amorphous Ti$_{0.8}$Pr$_{0.2}$O$_{1.9}$/GaN stack / r2SCAN with hybrid band edges (remark: a learned potential made the glass; 4f levels left out; this method missed its lab check) / barrier height for holes going from GaN to Ti$_{0.8}$Pr$_{0.2}$O$_{1.9}$: 0.916 eV
amorphous Sc1O1.29N0.14 on GaN / r2SCAN with hybrid band edges (remark: a learned potential made the glass; this method missed its lab check) / barrier height for holes going from GaN to Sc$_1$O$_{1.29}$N$_{0.14}$: 0.197 eV
SiO$_2$/Si(001) stack, abrupt model / r2SCAN with HSE06 band edges (remark: the glass was annealed by switching bonds; this method missed its lab check) / barrier height for holes going from Si to SiO$_2$: 3.46 eV / IPE barrier Φ$_e$: 3.72 eV